Computed values

Q: What does r2SCAN+rVV10 give for the antipolar o-phase of ZrO2 with space group P 2_1/b 2_1/c 2_1/a (Pbca) (clamped to the polar phase's (101) plane at 0% biaxial strain, in its own lowest orientation)?
A: The effective coordination number of Zr is 6.9, the mean bond length of zirconium atoms is 2.152 Å, the effective coordination number of O is 3.5 and the mean bond length of oxygen atoms is 2.150 Å.

Task: estimate the r2SCAN+rVV10 result for perovskite-type BaZrO3 with 1 Mg on the Zr sublattice and 1 vacancy on the O sublattice per 8 formula units (lowest arrangement found, stress-free, space group P4mm) (remark: not checked against measurements; its symmetry isn't settled).
Answer: effective coordination number of Zr 5.8, maximum zirconium offset with respect to its site in the ideal structure 0.19 Å, avg. bond distance for Mg 2.060 Å, shortest bond distance involving magnesium 1.969 Å, effective coordination number of Mg 4.9 and maximum magnesium offset with respect to its site in the ideal structure 0.13 Å

Q: What does r2SCAN+rVV10 give for Al0.75Sc0.25N:Zn,Zr (2.08 and 2.08 cat%, respectively), layered hexagonal structure with the layers fixed flat (stress-free, one quasi-random Al34Sc12ZrZnN48 cell)?
A: The effective coordination number of Zr is 4.9, the mean bond length of zirconium atoms is 2.092 Å, the effective coordination number of N is 4.5 and the mean bond length of nitrogen atoms is 2.000 Å.